Computed values

PBEsol gives AuCaSb in P6₃mc a density of 8.37 g/cm³ and a states at Fermi level of 0.03 per eV per atom.
r2SCAN+rVV10 predicts that In₂MgSe₄ in C2/m has a density of 4.96 g/cm³, an energy above competing phases of -14 meV/atom and a cohesive energy of 3.48 eV/atom.
r2SCAN+D4 predicts that NH4HPBr3 in P-1 has a density of 2.70 g/cm³.
PBE gives AsCd₂Cl₂ in P2₁/c a density of 4.48 g/cm³, an energy above competing phases of 4 meV/atom and a cohesive energy of 2.20 eV/atom.
r2SCAN predicts that MnMoO₄ in I4₁/a has a density of 5.26 g/cm³, an energy above competing phases of 51 meV/atom and a cohesive energy of 5.48 eV/atom. Measurements on MnMoO4 (C2/m) find a density of 4.05 g/cm³.
r2SCAN predicts that Tl(PF6)Ar2 in Fm-3m has a density of 3.84 g/cm³, an energy above competing phases of 28 meV/atom and a cohesive energy of 3.22 eV/atom.
r2SCAN gives KO₁₂Sb₅Zn in C2/m a density of 5.22 g/cm³ and a cohesive energy of 4.11 eV/atom.
PBE gives Hg₂MnNa₂S₄ in P4₂/n a density of 3.92 g/cm³, an energy above competing phases of 73 meV/atom and a cohesive energy of 2.63 eV/atom.